Calculated properties

[r²SCAN] hexagonal Ca2AuSi3 (space group P6/mmm, no. 191): volume = 21 Å³ per atom
[r²SCAN+rVV10] orthorhombic KCuHfS3 (space group Cmcm, no. 63): net magnetic moment = 0.0 μB per atom
[r²SCAN] Ta3VP4 (space group Pmm2): net magnetic moment = 0.0 μB per atom
[r²SCAN] trigonal Ta9Sn2C6 (space group P-31m, no. 162): density = 13.01 g/cm³, energy above competing phases = 200 meV/atom, cohesive energy = 7.71 eV/atom, states at Fermi level = 0.48 per eV per atom
[r²SCAN] Ba3Pd2 (space group Pnnm), (120) surface: surface energy = 0.4 J/m²
[HSE] monoclinic Cu2HgSnSe3S (space group Cm, no. 8): calculated least direct gap = 0.41 eV, calculated band gap with spin-orbit coupling = 0.36 eV
[r²SCAN+rVV10] tetragonal Ta8Nb8InSe7 (space group P4mm, no. 99): bulk modulus = 106 GPa
[r²SCAN] rhombohedral Mg2AlSbO6 (space group R3, no. 146), (0001) surface: surface energy = 1.1 J/m²
[r²SCAN+U] tetragonal Ba4Cu3O7 (space group P42/mmc, no. 131): formation energy = -2.0 eV per atom
[DD-RSH-CAM with spin-orbit coupling] RbF (space group P63/mmc): calculated excess of the least direct gap over the band gap by DD-RSH-CAM = 0.13 eV
[r²SCAN] La2Sc2Sn2O (space group I4/mmm): density = 6.03 g/cm³, energy above competing phases = -33 meV/atom, cohesive energy = 5.20 eV/atom, states at Fermi level = 0.33 per eV per atom
[r²SCAN] monoclinic Mg2As2O7 (space group P21/c, no. 14): density = 3.88 g/cm³, cohesive energy = 4.69 eV/atom [expt.: Mg2As2O7 (thortveitite type, C2/m): density 3.982 g/cm³ (directly measured density)]
[r²SCAN] Tl2Rh2O7 (space group Fd-3m), (110) surface: surface energy = 1.4 J/m²
[r²SCAN+rVV10] tetragonal SrMnSi (space group P4/nmm, no. 129): volume = 23 Å³ per atom
[r²SCAN] spinel ZnGa2O4 (space group Fd-3m, no. 227): bulk modulus = 197 GPa [expt.: bulk modulus 233 GPa (spinel)]
[r²SCAN] YZr4N4 (space group I4/m): shear modulus = 127 GPa, Young's modulus = 313 GPa
[r²SCAN] orthorhombic Ti3O (space group Pmma, no. 51), (011) surface: surface energy = 2.2 J/m²
[r²SCAN] hexagonal KTaO2 (space group P63/mmc, no. 194): volume = 13 Å³ per atom
[HSE] monoclinic Sr2InAsO6 (space group P21/c, no. 14): calculated band gap = 2.9 eV
[r²SCAN] tetragonal Nb2WAu (space group P4/nmm, no. 129): formation energy = -0.1 eV per atom
[HSE] orthorhombic KPr3C2Te3 (space group C2221, no. 20) (remark: 4f levels left out): calculated band gap = 0.0 eV
[r²SCAN] Hf2GeAs (space group P63/mmc), interstitial O: binding energy of one added O atom = 2.40 eV, volume that one added O atom takes up = 8.2 Å³, change of the cell's net moment with one O atom added = 0.00 μB
[r²SCAN] orthorhombic Cr4C3N (space group Pmm2, no. 25): volume = 8 Å³ per atom
[r²SCAN+rVV10] monoclinic Nb6Sb4HTe10 (space group Cm, no. 8), treated as non-magnetic: density = 7.93 g/cm³, cohesive energy = 4.18 eV/atom, states at Fermi level = 0.325 per eV per atom
[r²SCAN+rVV10] monoclinic Sc4Zr9S24 (space group C2/m, no. 12), (021) surface: surface energy = 0.6 J/m²
[r²SCAN] monoclinic Ho3CoI3 (space group P21/m, no. 11), (001) surface (remark: on (001), next to Co and Ho): energy of H2's fragments side by side in r2SCAN = -1.44 eV
[r²SCAN] rhombohedral Mg3MoO6 (space group R3, no. 146): net magnetic moment = 0.0 μB per atom
[the study of adsorption in HSE06+D4 (starting from r²SCAN's structures)] trigonal Ca6Sc2O9 (space group P-3m1, no. 164), (0001) surface: adsorption energy of F by HSE06+D4 = 2.15 eV
[r²SCAN+U] tetragonal NaCa2Mn2V3O12 (space group I41/acd, no. 142): density = 3.77 g/cm³, energy above competing phases = -23 meV/atom [expt.: NaCa2Mn2V3O12 (garnet, Ia-3d): density 3.736 g/cm³ (X-ray density)]
[r²SCAN] hexagonal HoGa2 (space group P6/mmm, no. 191), (10-11) surface (remark: on (10−11), next to Ho): barrier to splitting gaseous H2 in r2SCAN = 0.17 eV, barrier to splitting adsorbed H2 in r2SCAN = 0.41 eV, transition-state energy for splitting H2 in r2SCAN = 0.17 eV
[r²SCAN] cubic Li3PaO4 (space group Pm-3n, no. 223): volume = 10 Å³ per atom
[r²SCAN] hexagonal TaMo2C3 (space group P63/mmc, no. 194): volume = 11 Å³ per atom